compound; system; theory; remark; result
hexagonal boron nitride; nearest-neighbor N_B–H_i pair, at the measured lattice, charge +1, atom: B with 3 N at 1.43 to 1.47 Å, 2.5 Å from the defect; PBEsol ΔSCF on r2SCAN geometries; such values missed their lab check, which had only other elements; core-level B 1s binding-energy shift (relative to the perfect crystal) 1.32 eV
α-quartz silicon dioxide; nearest-neighbor B_Si–Cu_i pair, charge 0, atom: B with 4 O at 1.42 to 1.54 Å, part of the defect; r2SCAN ΔSCF; such values missed their lab check, which had only other elements; "core-level B 1s binding-energy shift (relative to B on Si's site at charge -1) 1.34 eV; initial-state part of the B 1s shift (relative to B on Si's site at charge -1) 1.43 eV; final-state (screening) part of the B 1s shift (relative to B on Si's site at charge -1) -0.09 eV"
(001) facet of monoclinic-phase HfO2, fluorinated to 7.6 bridging F per nm²; "B atom (bonded to 4 H and B; 1.8 Å above the adsorbate-free surface's top heavy atom) of intact adsorbed B2H6, adsorbed at an areal density of 0.95/nm²"; HSE06 ΔSCF on r2SCAN+rVV10 geometries; "not checked against measurements; one of several forms of this termination; the surface is metastable, as it has a lower form; at best metastable, as a reacted form is lower"; core-level B 1s binding-energy shift (relative to B bonded to 4 H and B in gaseous B2H6) -0.29 eV